{"formula": "nickel palladium silicide (NiPd5Si3)", "sg": "Amm2", "xc": "DFT-r2SCAN", "formation enthalpy [eV per atom]": -0.61}
{"formula": "intermetallic Ir2PtNiAl4", "sg": "P4mm", "case": "cobalt substitutional on iridium (Co_Ir) (8-fold site), 1 out of 8", "xc": "DFT (LDA)", "electronic DOS in a window of about ±0.4 eV centered on the Fermi energy [states/eV per atom]": 0.314}